Computed values

ZrIr2Co (P4/mmm) (-1.2% biaxial strain in the (100) plane) was studied in r²SCAN, where its average DOS within approximately ±0.2 eV of the Fermi level equals 0.790 states/eV per atom, its average electron speed at the Fermi level equals 4.215 10⁵ m/s, its energy relative to the unstrained structure equals 5.833 meV/atom and its mean in-plane stress σ∥ (positive = tensile) equals -5.400 GPa.
tetragonal SrMnAlIn₂ (P4/mmm) was studied in r²SCAN (remark: not the ground state; doubtful), where its average DOS within approximately ±0.2 eV of the Fermi level equals 0.253 states/eV per atom.
tetragonal LaPt₂GeSb (P4/nmm) was studied in LDA, where its average DOS within approximately ±0.2 eV of the Fermi level equals 0.391 states/eV per atom.
triclinic TiNbMoAl₂ (P1̄) (+1% uniaxial strain parallel to [001]) was studied in GGA-PBEsol, where its average DOS within approximately ±0.2 eV of the Fermi level equals 0.774 states/eV per atom, its energy relative to the unstrained structure equals 0.647 meV/atom and its σ (uniaxial, tension positive) equals 1.376 GPa.
monoclinic Au₃Pd₇ (C2/m) was studied in WC, where its average DOS within approximately ±0.2 eV of the Fermi level equals 1.317 states/eV per atom.
Within r²SCAN, trigonal ZrCr₂SiC₄ (P3m1) is found to have an average DOS within approximately ±0.2 eV of the Fermi level of 0.477 states/eV per atom.
tetragonal RhPt₃Pd₂ (P4/mmm) was studied in LDA, where its average DOS within approximately ±0.2 eV of the Fermi level equals 1.894 states/eV per atom.
hexagonal GeSe (P6₃/mmc) (pressurized to 1 GPa) was studied in r²SCAN, where its average DOS within approximately ±0.2 eV of the Fermi level equals 0.134 states/eV per atom.
Ti2Mo2CN (Imm2) (-4.5% biaxial strain in the (100) plane, other dimensions held) was studied in r²SCAN, where its average DOS within approximately ±0.2 eV of the Fermi level equals 0.788 states/eV per atom, its energy relative to the unstrained structure equals 76.31 meV/atom and its mean in-plane stress σ∥ (positive = tensile) equals -23.20 GPa.
TaRu (P4/mmm) (at 4 GPa) was studied in GGA-PBEsol, where its average DOS within approximately ±0.2 eV of the Fermi level equals 0.980 states/eV per atom and its average electron speed at the Fermi level equals 5.024 10⁵ m/s.
Within GGA-PBEsol, hexagonal Mn₃Co (P6₃/mmc) is found to have an average DOS within approximately ±0.2 eV of the Fermi level of 1.125 states/eV per atom.
Within GGA-PBEsol, tetragonal TaNi₄ (I4/m) is found to have an average DOS within approximately ±0.2 eV of the Fermi level of 1.175 states/eV per atom.
monoclinic IrNiCu₃Al₅ (Cm) was studied in GGA-PBEsol, where its average DOS within approximately ±0.2 eV of the Fermi level equals 0.313 states/eV per atom.
cubic FeCo₂Ga (Fm3̄m) was studied in r²SCAN, where its average DOS within approximately ±0.2 eV of the Fermi level equals 0.385 states/eV per atom, its average electron speed at the Fermi level equals 5.008 10⁵ m/s, its spin polarization around the Fermi energy equals -4.59 % and its largest local magnetic moment (spin contribution) equals 2.914 μB.
Within optB86b-vdW, orthorhombic Pd₂Pt₄Ge₃ (Amm2) is found to have an average DOS within approximately ±0.2 eV of the Fermi level of 0.236 states/eV per atom.
monoclinic ZrSSe (Cm) (using the MoSSe cell parameters) was studied in SOGGA, where its average DOS within approximately ±0.2 eV of the Fermi level equals 0.394 states/eV per atom.